Calculated properties

With PBEsol, we obtain for La2AgCuSe4 (No. 28) a crystallographic density Dx of 6.784 g cm⁻³, a mean nearest-neighbor separation of 2.602 Å, a cell parameter a of 7.647 Å, a unit cell dimension b of 7.568 Å, a length of lattice vector c of 6.473 Å and a mean nearest-neighbour (NN) distance of silver for a coordination number of 3 of 2.547 Å.

With PBE+D3(BJ), we obtain for ordered Hf0.5Zr0.5Se2 (No. 10) a crystallographic density Dx of 6.669 g cm⁻³, a mean nearest-neighbor separation of 2.670 Å, a mean nearest-neighbour (NN) distance of hafnium for a coordination number of 6 of 2.667 Å and a mean nearest-neighbour (NN) distance of zirconium for a coordination number of 6 of 2.685 Å.

Calculations on CdZnSiO4 (No. 74) with r2SCAN yield a crystallographic density Dx of 5.931 g cm⁻³, a mean nearest-neighbor separation of 1.810 Å, a cell parameter a of 5.915 Å, a unit cell dimension b of 6.100 Å, a length of lattice vector c of 8.375 Å and a mean nearest-neighbour (NN) distance of cadmium for a coordination number of 6 of 2.264 Å.

Calculations on Na2NiCl4 (No. 55) with PBE yield a crystallographic density Dx of 2.684 g cm⁻³, a mean nearest-neighbor separation of 2.523 Å, a cell parameter a of 6.889 Å, a unit cell dimension b of 11.83 Å, a length of lattice vector c of 3.741 Å and a mean nearest-neighbour (NN) distance of nickel for a coordination number of 6 of 2.450 Å.

With LDA, we obtain for ordered BaI1.75Cl0.25 (No. 6) a crystallographic density Dx of 5.518 g cm⁻³, a mean nearest-neighbor separation of 3.334 Å, a cell parameter a of 8.634 Å, a unit cell dimension b of 5.018 Å, a length of lattice vector c of 10.23 Å and an angle between the a and c axes of the conventional cell of 91.07 °.

With PBEsol, we obtain for Al3In5P2As2Sb4 (Cm) a crystallographic density Dx of 4.966 g cm⁻³, a mean nearest-neighbor separation of 2.554 Å, a cell parameter a of 14.20 Å, a unit cell dimension b of 8.541 Å, a length of lattice vector c of 10.28 Å and an angle between the a and c axes of the conventional cell of 133.5 °.

Calculations on Sr2ZrTiO6 (No. 25) with PBE yield a crystallographic density Dx of 4.999 g cm⁻³, a mean nearest-neighbor separation of 2.094 Å, a cell parameter a of 4.060 Å, a unit cell dimension b of 8.034 Å, a length of lattice vector c of 4.179 Å and a mean nearest-neighbour (NN) distance of strontium for a coordination number of 8 of 2.778 Å.

With PBEsol, we obtain for Ti3VMn4B4 (No. 38) a crystallographic density Dx of 6.409 g cm⁻³, a mean nearest-neighbor separation of 2.153 Å, a cell parameter a of 4.364 Å, a unit cell dimension b of 7.595 Å, a length of lattice vector c of 7.153 Å and a mean nearest-neighbour (NN) distance of vanadium for a coordination number of 15 of 2.557 Å.

Calculations on HfGeSi4N8 (Pm) with PBEsol yield a crystallographic density Dx of 4.768 g cm⁻³, a mean nearest-neighbor separation of 1.767 Å, a cell parameter a of 7.870 Å, a unit cell dimension b of 3.018 Å, a length of lattice vector c of 7.885 Å and an angle between the a and c axes of the conventional cell of 117.8 °.

With rev-vdW-DF2, we obtain for HfWMo2SeTe7 (Pm) a crystallographic density Dx of 8.235 g cm⁻³, a mean nearest-neighbor separation of 2.709 Å, a cell parameter a of 6.222 Å, a unit cell dimension b of 3.573 Å, a length of lattice vector c of 13.84 Å and an angle between the a and c axes of the conventional cell of 90.11 °.

With PBEsol, we obtain for InGa2Al3As5P (No. 8) a crystallographic density Dx of 4.433 g cm⁻³, a mean nearest-neighbor separation of 2.431 Å, a cell parameter a of 6.986 Å, a unit cell dimension b of 12.09 Å, a length of lattice vector c of 6.966 Å and an angle between the a and c axes of the conventional cell of 109.4 °.

With PBE, we obtain for Sb2AsNF (No. 12) a crystallographic density Dx of 5.339 g cm⁻³, a mean nearest-neighbor separation of 2.149 Å, a cell parameter a of 11.16 Å, a unit cell dimension b of 3.699 Å, a length of lattice vector c of 11.71 Å and an angle between the a and c axes of the conventional cell of 115.3 °.